Compound	Space group	System	Method	Distance from the Si atom to its nearest neighbour, Te (charge +1) [Å]	Displacement of the Si atom from the lattice site (charge +1) [Å]	Distance from the Si atom to its nearest neighbour, Te (charge -1) [Å]	Displacement of the Si atom from the lattice site (charge -1) [Å]
rhombohedral Bi2Te3	R-3m	Si on Bi's site	DD-RSH-CAM	2.57	0.77	2.76	0.06